First-principles data

SnTiSe₄ (space group #156), P3m1 order with 50% unlike pairs by GGA-PBEsol (remark: doubtful: it includes the strain energy of another functional's geometry) → energy measured from that of the P3m1 ordering with an unlike-pair fraction of 0% 18.72 meV atom⁻¹